Within PBEsol, NaScSTe (R3m) is found to have a volume of 23.7 Å³ per atom.